{"compound": "ZrNiCu4", "space_group": "#216", "method": "r2SCAN meta-GGA", "reflectance (λ = 450 nm) [%]": 55, "reflectance (λ = 550 nm) [%]": 60, "reflectance (λ = 633 nm) [%]": 66, "reflectance (λ = 650 nm) [%]": 65}
{"compound": "Mg2Cu3Ga2", "space_group": "C2/m", "method": "r2SCAN meta-GGA", "Cu 3d orbital occupancy per atom": 9.8, "mean energy of the filled copper 3d states measured from the Fermi level [eV]": -3.38, "Ga 4s orbital occupancy per atom": 1.4, "mean energy of the filled gallium 4s states measured from the Fermi level [eV]": -6.83, "Ga 4p orbital occupancy per atom": 3.2, "mean energy of the filled gallium 4p states measured from the Fermi level [eV]": -3.19}
{"compound": "cubic silicon diarsenide", "method": "r2SCAN meta-GGA", "shear modulus μ [GPa]": 56.2, "Young's modulus (Y) [GPa]": 140, "ν": 0.24, "crystallographic density Dx [g/cc]": 5.32, "incompressibility K [GPa]": 89.7, "universal anisotropy index A^U": 0.45, "observed": "SiAs2 (Pbam): density 4.3 g/cm³"}
{"compound": "PaSBr3", "space_group": "#12", "method": "r2SCAN+rVV10", "electron effective mass along the b axis [mₑ]": 10}
{"compound": "LaZrCu10", "space_group": "Pmmm", "method": "r2SCAN meta-GGA", "La 5d PDOS at EF (states/eV/La atom)": 1.23, "La 4f PDOS at EF (states/eV/La atom)": 0.11, "Zr 4d PDOS at EF (states/eV/Zr atom)": 2.27, "Cu 3d PDOS at EF (states/eV/Cu atom)": 0.18}
{"compound": "Na2CeMnS4", "space_group": "Imma", "method": "r2SCAN shifted to the HSE06 gap", "refractive index along the a axis at 589 nm": 2.49, "refractive index nb at 589 nm": 2.30, "c-axis refractive index at 589 nm": 2.67}
{"compound": "Ba2Ca3Al5Sn", "space_group": "#187", "method": "r2SCAN meta-GGA", "reflectance (λ = 450 nm) [%]": 50, "reflectance (λ = 550 nm) [%]": 55, "reflectance (λ = 633 nm) [%]": 52, "reflectance (λ = 650 nm) [%]": 53}
{"compound": "CaBe2N2", "space_group": "#140", "method": "r2SCAN meta-GGA", "electron effective mass [mₑ]": 0.54}
{"compound": "LaMg2In", "space_group": "F-43m", "method": "r2SCAN meta-GGA", "real part of the dielectric function at 633 nm": 1.1, "imaginary part of the dielectric function at 633 nm": 31}
{"compound": "SrGeBi", "space_group": "Cmcm", "method": "r2SCAN+rVV10", "enthalpy of formation [eV per atom]": -0.54}
{"compound": "SrCuZn2Al", "space_group": "Imm2", "method": "r2SCAN meta-GGA", "mean atoms-in-molecules (AIM) basin volume for Sr [Å3]": 18.8, "mean atoms-in-molecules (AIM) basin volume for Cu [Å3]": 22.4, "mean atoms-in-molecules (AIM) basin volume for Zn [Å3]": 20.7, "mean atoms-in-molecules (AIM) basin volume for Al [Å3]": 15.4}
{"compound": "RbAg2MnCl6", "space_group": "P-1", "method": "r2SCAN+U+rVV10", "Rb 4p orbital occupancy per atom": 6.0, "DOS-weighted average of E − E_VBM over occupied Rb 4p states [eV]": -9.75, "Ag 4d orbital occupancy per atom": 9.7, "DOS-weighted average of E − E_VBM over occupied Ag 4d states [eV]": -2.62, "Mn 3d orbital occupancy per atom": 5.2, "DOS-weighted average of E − E_VBM over occupied Mn 3d states [eV]": -2.98}
{"compound": "La2ZnIn2", "space_group": "#12", "method": "r2SCAN meta-GGA", "In 5s orbital occupancy per atom": 1.2, "mean energy of the filled indium 5s states measured from the Fermi level [eV]": -5.38, "In 5p orbital occupancy per atom": 2.4, "mean energy of the filled indium 5p states measured from the Fermi level [eV]": -1.55}
{"compound": "Na2GdIO6", "space_group": "#14", "method": "r2SCAN meta-GGA", "Gd 5d orbital occupancy per atom": 1.2, "DOS-weighted average of E − E_VBM over occupied Gd 5d states [eV]": -2.88, "Gd 4f orbital occupancy per atom": 7.1, "DOS-weighted average of E − E_VBM over occupied Gd 4f states [eV]": -2.14, "I 5p orbital occupancy per atom": 1.4, "DOS-weighted average of E − E_VBM over occupied I 5p states [eV]": -5.82}
{"compound": "La2Au3GaGe4", "space_group": "#115", "method": "r2SCAN meta-GGA", "La 5d orbital occupancy per atom": 2.1, "mean energy of the filled lanthanum 5d states measured from the Fermi level [eV]": -3.01, "La 4f orbital occupancy per atom": 0.2, "mean energy of the filled lanthanum 4f states measured from the Fermi level [eV]": -1.86, "Au 5d orbital occupancy per atom": 9.5, "mean energy of the filled gold 5d states measured from the Fermi level [eV]": -5.69}
{"compound": "α-yttrium fluorosulfide", "method": "r2SCAN meta-GGA", "minimum yttrium–fluorine bond distance d_min [Å]": 2.44, "minimum yttrium–sulfur bond distance d_min [Å]": 2.81}